[SevenNet-l3i5 (machine-learned potential)] ordered SnS₀.₂Te₀.₈ in #160, +1% (112̄0) biaxial strain: energy relative to the unstrained structure = 1.532 meV atom⁻¹, mean in-plane normal stress in the tension-positive convention = 0.632 GPa
[DFT-PBEsol] Ga₃AlN₃P in #160, -1.5% (0001) biaxial strain: energy relative to the unstrained structure = 6.574 meV atom⁻¹, mean in-plane normal stress in the tension-positive convention = -5.351 GPa
[PET-MAD-S 1.6 (machine-learned potential)] ordered YNi₄Si₀.₅Ge₀.₅ in #71, -1% (001) biaxial strain: energy relative to the unstrained structure = 2.448 meV atom⁻¹, mean in-plane normal stress in the tension-positive convention = -2.924 GPa
[DFT (LDA)] HfSnSe₄ in #164, +2% (0001) biaxial strain: energy relative to the unstrained structure = 7.977 meV atom⁻¹, mean in-plane normal stress in the tension-positive convention = 2.641 GPa
[rev-vdW-DF2] In₃Al₃Se₂Te₄ in #8, -1% (001) biaxial strain: energy relative to the unstrained structure = 1.137 meV atom⁻¹, mean in-plane normal stress in the tension-positive convention = -0.567 GPa
[DFT-PBEsol] BaZnSb₂ in #129, +1.6% (001) biaxial strain: energy relative to the unstrained structure = 4.125 meV atom⁻¹, mean in-plane normal stress in the tension-positive convention = 1.398 GPa
[DFT-r2SCAN] KNbS₃ in #38, -3.6% axial strain along [001] at fixed cross-section (remark: doubtful: it relaxed to a cell whose proportions differ from the given one's by over 8%): energy relative to the unstrained structure = 4.212 meV atom⁻¹, σ_uniaxial (tensile > 0) = -1.413 GPa
[DFT-r2SCAN] Cd₂Zn₄STe₂Se₃ in #8, -1% (001) biaxial strain: energy relative to the unstrained structure = 1.994 meV atom⁻¹, mean in-plane normal stress in the tension-positive convention = -1.112 GPa
[SevenNet-0 (machine-learned potential)] CuMnO₂ in #2, uniaxial strain ε = +1% along [100]: energy relative to the unstrained structure = 0.492 meV atom⁻¹, σ_uniaxial (tensile > 0) = 1.238 GPa
[MACE-MPA-0 (machine-learned potential)] W₂AlC in #194, shear strain of +2.25% between the [112̄0] and [0001] directions: energy relative to the unstrained structure = 2.721 meV atom⁻¹, shearing stress = 2.908 GPa
[PET-OMat-S (machine-learned potential)] Hf₂Ni₃CuGa₂ in #156, +1.5% axial strain along [0001] at fixed cross-section: energy relative to the unstrained structure = 2.327 meV atom⁻¹, σ_uniaxial (tensile > 0) = 3.341 GPa
[rev-vdW-DF2] AgGaP₂Se₆ in #163, under biaxial strain of +1% in the (0001) plane, other dimensions fixed: energy relative to the unstrained structure = 1.605 meV atom⁻¹, mean in-plane normal stress in the tension-positive convention = 1.155 GPa
[PET-OMat-S (machine-learned potential)] Ti3IrNi3Si5 in R3m, +1% biaxial strain in the (0001) plane: energy relative to the unstrained structure = 1.790 meV atom⁻¹, mean in-plane normal stress in the tension-positive convention = 1.847 GPa
[MACE-MPA-0 (machine-learned potential)] Y6IrO12 in R-3, +1.5% uniaxial strain along [0001]: energy relative to the unstrained structure = 1.714 meV atom⁻¹, σ_uniaxial (tensile > 0) = 2.599 GPa
[DFT-PBEsol] ordered Ba₂Sn₀.₅Ge₀.₅Bi₂ in #8, +1.2% (010) biaxial strain: energy relative to the unstrained structure = 1.597 meV atom⁻¹, mean in-plane normal stress in the tension-positive convention = 0.625 GPa
[DFT-PBEsol] Y₃InS₆ in #36, -2.25% axial strain along [100] at fixed cross-section: energy relative to the unstrained structure = 5.186 meV atom⁻¹, σ_uniaxial (tensile > 0) = -3.196 GPa
[PET-OMAD-S+D3(BJ) (machine-learned potential)] RuAl2 in I4/mmm, +2% uniaxial strain along [110], other dimensions held: energy relative to the unstrained structure = 5.500 meV atom⁻¹, σ_uniaxial (tensile > 0) = 6.370 GPa
[HSE12s] CuAuSn in I4/mmm, +3% biaxial strain in the (001) plane (remark: doubtful): energy relative to the unstrained structure = 14.18 meV atom⁻¹
[DFT-r2SCAN] PtS in P42/mmc, -0.75% biaxial strain in the (001) plane: energy relative to the unstrained structure = 1.177 meV atom⁻¹, mean in-plane normal stress in the tension-positive convention = -1.299 GPa
[rigid-ion Morse (force field)] SnSi₂O₆ in #21, under biaxial strain of +2.4% in the (001) plane, other dimensions fixed: energy relative to the unstrained structure = 12.97 meV atom⁻¹, mean in-plane normal stress in the tension-positive convention = 4.968 GPa
[CHGNet 0.3.0+D3(BJ) (machine-learned potential)] K₂SnAs₂ in #72, uniaxial strain ε = +1.6% along [010]: energy relative to the unstrained structure = 0.317 meV atom⁻¹, σ_uniaxial (tensile > 0) = 0.196 GPa
[DFT-HSE06] Hf3Ga2 in P4/mbm, +2% biaxial strain in the (001) plane (remark: doubtful): energy relative to the unstrained structure = 0.775 meV atom⁻¹
[PET-OMat-S (machine-learned potential)] ordered Zn₀.₅Cd₀.₅Te in #115, +3% axial strain along [110] at fixed cross-section: energy relative to the unstrained structure = 4.639 meV atom⁻¹, σ_uniaxial (tensile > 0) = 1.495 GPa
[PET-MAD-S 1.6 (machine-learned potential)] YNi₂B₂ in #70, +2% axial strain along [001] at fixed cross-section (remark: doubtful: it relaxed to a cell whose proportions differ from the given one's by over 8%): energy relative to the unstrained structure = 3.078 meV atom⁻¹, σ_uniaxial (tensile > 0) = 3.803 GPa
[EAM (force field)] MgZr₂Pt₉ in #123, +2% (110) biaxial strain: energy relative to the unstrained structure = 3.036 meV atom⁻¹, mean in-plane normal stress in the tension-positive convention = 1.668 GPa
[MACE-MPA-0 (machine-learned potential)] Fe₂PtAu₃Ir₂ in #47, +0.8% (010) biaxial strain: energy relative to the unstrained structure = 1.195 meV atom⁻¹, mean in-plane normal stress in the tension-positive convention = 1.510 GPa
[PET-OMat-S+D3(BJ) (machine-learned potential)] La₂PbI₂ in #166, under biaxial strain of +1% in the (001) plane, other dimensions fixed: energy relative to the unstrained structure = 1.236 meV atom⁻¹, mean in-plane normal stress in the tension-positive convention = 0.490 GPa
[DFT-PBEsol] GeSb₂Te₄, two-dimensional crystal, +1% uniaxial strain along the shortest lattice vector: energy relative to the unstrained structure = 0.476 meV atom⁻¹, uniaxial membrane stress (negative in compression) = 0.866 N/m
[PET-OMat-S (machine-learned potential)] InBP₂ in #156, -0.75% (0001) biaxial strain: energy relative to the unstrained structure = 0.850 meV atom⁻¹, mean in-plane normal stress in the tension-positive convention = -0.963 GPa
[DFT-PBEsol] Pb₃Cd₂Se₅ in #166, uniaxial strain ε = +1% along [112̄0]: energy relative to the unstrained structure = 0.432 meV atom⁻¹, σ_uniaxial (tensile > 0) = 0.582 GPa
[MACE-MPA-0 (machine-learned potential)] Nb₃B₂ in #127, +2.4% (001) biaxial strain: energy relative to the unstrained structure = 23.39 meV atom⁻¹, mean in-plane normal stress in the tension-positive convention = 11.71 GPa
[EAM (force field)] Mo₂WPt₆Cu₃ in #65, -1% (001) biaxial strain: energy relative to the unstrained structure = 1.095 meV atom⁻¹, mean in-plane normal stress in the tension-positive convention = -1.242 GPa